| compound | case | method | remark | transition level above valence band of monoclinic HfO2 (+2/0) [eV] |
|---|---|---|---|---|
| O vacancy with added S near the interface of monoclinic HfO2(001) on amorphous SiO2 | z = 0.2 Å into m-HfO2, with z = 0 at interface 1 | HISS | one site in one model; the defect moves or rebonds away from this site; includes a wider rearrangement of the stack; the same calculation in HSE06 missed its lab check | 3.05 |